{"compound": "C₄OS₅", "space_group": "Pc", "method": "r2SCAN+D4", "hole mass (harmonic mean over directions) [m_e]": 1.925}
{"compound": "AlGePtY", "space_group": "Cmcm", "method": "r²SCAN", "lattice constant a [Å]": 4.040, "lattice constant b [Å]": 18.16, "lattice constant c [Å]": 4.219, "density [g/cm³]": 8.234, "mean distance to the nearest neighbour [Å]": 2.631, "shortest distance from Ge to its first shell of neighbours [Å]": 2.436}